DFT results

| Crystal | Symmetry | System | Functional | Maximum local spin moment [μB] |
|---|---|---|---|---|
| calcium manganese chloride (CaMnCl6) | C2 | ultrathin sheet, layer number N = 1 | r2SCAN+rVV10 | 2.997 |